DFT results

trigonal Y₆Nb₃C₈ (P-31m, #162) | r2SCAN | incompressibility: 160 GPa